Simulation summary

Mg3Cd4Se7 (space group R3m)
functional: r2SCAN
B_0: 51 GPa

Se4Si3 (space group C2/m)
functional: r2SCAN
electronic density of states near the Fermi level (within about 0.2 eV): 0.294 states/eV per atom

Ag2Pd3Sb (space group Cmmm)
functional: r2SCAN
electronic density of states near the Fermi level (within about 0.2 eV): 0.408 states/eV per atom

CdS5Se3Zn7 (space group P3m1)
functional: SevenNet-0 (machine-learned potential)
min. optical phonon freq. at Γ (imag. as negative): 25.78 cm^-1